{"compound": "clean (100) surface of silicon with p(2×2) ordering of buckled dimers", "system": "reacted AlMeCl2 (split into AlCl2 (on Si) and CH3 (on Si)), coverage 0.85 × 10¹⁴ cm⁻²", "method": "r2SCAN on r2SCAN+rVV10 geometries", "remark": "other products may be lower", "E_vac(with adsorbate) − E_vac(without adsorbate) [eV]": -0.14}
{"compound": "Si0.5Ge0.5(100)-(2×1) with the dangling bond of every dimer atom saturated by one H", "system": "reacted XeF2 (split into Xe (with no bond to the surface), F (on Si) and F (on Ge)), coverage 0.82 × 10¹⁴ cm⁻²", "method": "r2SCAN on r2SCAN+rVV10 geometries", "remark": "one random arrangement of the alloy; other products may be lower", "E_vac(with adsorbate) − E_vac(without adsorbate) [eV]": 0.18}
{"compound": "α-cristobalite SiO2(101) slab with single (Q3) silanols at a coverage of 4.9 nm⁻²", "system": "adsorbed product of the step O-H* + Ir(EtCp)(cod) → O-Ir(cod)* + EtCpH (cod = 1,5-cyclooctadiene), coverage 0.61 × 10¹⁴ cm⁻²", "method": "r2SCAN on r2SCAN+rVV10 geometries", "remark": "the product may have lower forms", "E_vac(with adsorbate) − E_vac(without adsorbate) [eV]": -0.47}
{"compound": "adsorbate-free β-Ga2O3(010)", "system": "adsorbed product of the step HfCl4 → HfCl3* + Cl*, coverage 0.73 × 10¹⁴ cm⁻²", "method": "r2SCAN on r2SCAN+rVV10 geometries", "remark": "the surface is metastable, as it has a lower form; the product may have lower forms", "E_vac(with adsorbate) − E_vac(without adsorbate) [eV]": -0.01}
{"compound": "(0001) face of beta-Si3N4 bearing 6.0 NH2 and 6.0 NH species per square nanometre", "system": "adsorbed product of the step N-H* + SiH2Cl2 → N-SiH2Cl* + HCl, coverage 0.67 × 10¹⁴ cm⁻²", "method": "r2SCAN on r2SCAN+rVV10 geometries", "remark": "the product may have lower forms", "E_vac(with adsorbate) − E_vac(without adsorbate) [eV]": 0.46}
{"compound": "bare m-ZrO2(-111) surface", "system": "reacted acetylacetone (enol) (split into C5H7O2 (on Zr) and H (on O)), coverage 0.75 × 10¹⁴ cm⁻²", "method": "r2SCAN on r2SCAN+rVV10 geometries", "remark": "other products may be lower", "E_vac(with adsorbate) − E_vac(without adsorbate) [eV]": -0.69}
{"compound": "amorphous Al2O3 surface at a coverage of 7.2 OH per nm²", "system": "intact adsorbed imidazole, coverage 0.90 × 10¹⁴ cm⁻²", "method": "r2SCAN on r2SCAN+rVV10 geometries", "remark": "one small patch, and a learned potential made the glass; the surface is metastable, as it has a lower form", "E_vac(with adsorbate) − E_vac(without adsorbate) [eV]": -1.28}
{"compound": "amorphous HfO2 surface at a coverage of 6.7 OH per nm²", "system": "reacted HfCp(NMe2)3 (split into C9H17HfN2 (on O) and C2H7N (with H from the slab, with no bond to the surface)), coverage 0.84 × 10¹⁴ cm⁻²", "method": "r2SCAN on r2SCAN+rVV10 geometries", "remark": "one small patch, and a learned potential made the glass; other products may be lower", "E_vac(with adsorbate) − E_vac(without adsorbate) [eV]": 0.51}
{"compound": "amorphous InGaZnO4 surface at a coverage of 6.9 OH per nm²", "system": "adsorbed product of the step O-ZnEt* + H2O → O-Zn(OH)* + C2H6 (earlier: ZnEt2 binds at O-H and loses Et as C2H6), coverage 0.86 × 10¹⁴ cm⁻²", "method": "r2SCAN on r2SCAN+rVV10 geometries", "remark": "one small patch, and a learned potential made the glass; the surface is metastable, as it has a lower form; the product may have lower forms", "E_vac(with adsorbate) − E_vac(without adsorbate) [eV]": -0.01}
{"compound": "clean (10-10) surface of AlN", "system": "reacted AlMe3 (split into C2H6Al (on Al and N) and CH3 (on Al)), coverage 1.08 × 10¹⁴ cm⁻²", "method": "r2SCAN on r2SCAN+rVV10 geometries", "remark": "other products may be lower", "E_vac(with adsorbate) − E_vac(without adsorbate) [eV]": 0.00}
{"compound": "hydroxyl-covered wurtzite-type ZnO(0001) bearing 5.6 bridge-bonded OH groups per square nanometer", "system": "adsorbed product of the step O-H* + SiMe3(NMe2) → O-SiMe3* + HNMe2, coverage 0.92 × 10¹⁴ cm⁻²", "method": "r2SCAN on r2SCAN+rVV10 geometries", "remark": "the slab has an unscreened polarization field; the product may have lower forms", "E_vac(with adsorbate) − E_vac(without adsorbate) [eV]": 0.37}
{"compound": "clean (100) surface of MgO", "system": "intact adsorbed ZrCl4, coverage 0.71 × 10¹⁴ cm⁻²", "method": "r2SCAN on r2SCAN+rVV10 geometries", "remark": "a bond of the surface opens", "E_vac(with adsorbate) − E_vac(without adsorbate) [eV]": 0.90}